First-principles data

Compound & Symmetry & System & Functional & Remark & Result \\
\hline
IrSi & Pnma & F trapped at a vacancy of Ir, F next to 1 Si and 1 Ir & r²SCAN & not checked against measurements & binding energy of interstitial fluorine to the vacancy excluding ZPE (positive for attraction) 2.39 eV; vacancy trapping energy of interstitial fluorine with zero-point correction (positive when trapping is favorable) 2.39 eV \\
VC & Fm-3m & F trapped at a vacancy of V, F next to 5 V and 10 C, host C displaced off the lattice sites & r2SCAN+rVV10 on rescaled r2SCAN geometries & not checked against measurements; run without spin, though r2SCAN would give the crystal moments; the lone vacancy reconstructs, with host C displaced off the lattice sites & binding energy of interstitial fluorine to the vacancy excluding ZPE (positive for attraction) 3.63 eV; F–vacancy binding energy (relative to interstitial F, positive for attraction, with r2SCAN ZPE correction) 3.63 eV \\